First-principles data

RuAgCuO4 in Imma was studied in HSE06 (remark: doubtful), where its highest spin moment of any atom equals 2.072 Bohr magnetons.
rhombohedral CrMn4Se8 in R-3m was studied in HSE06, where its highest spin moment of any atom equals 4.463 Bohr magnetons.
tetragonal Ba2Cu3O6Tm in P4/mmm was studied in HSE06, where its highest spin moment of any atom equals 1.987 Bohr magnetons.
a (010)-oriented monoclinic Na2O3U surface in C2/m (15.3 Å thin film) was studied in vdW-DF2, where its highest spin moment of any atom equals 1.914 Bohr magnetons.